Calculated properties

VHf2TaSi4 [Pmmm, No. 47] was studied in PET-OMAD-S (machine-learned potential) (remark: without LO-TO splitting), where its top optical phonon equals 381 cm-1. SrPdH6 [R-3m, No. 166] was studied in MACE-MPA-0+D3(BJ) (machine-learned potential) (remark: without LO-TO splitting), where its top optical phonon equals 1902 cm-1. Within PBEsol, Ni4Ag5Cu [P4/mmm, No. 123] (remark: without LO-TO splitting) is found to have a top optical phonon of 240 cm-1. Within PET-OMat-S (machine-learned potential), PbMn2N3 [Cmcm] (remark: without LO-TO splitting) is found to have a top optical phonon of 731 cm-1.